Computed values

1. Pd<sub>4</sub>Te (space group P-42<sub>1</sub>c, no. 114): DFT (r2SCAN) V/N 17.2 Å^3/atom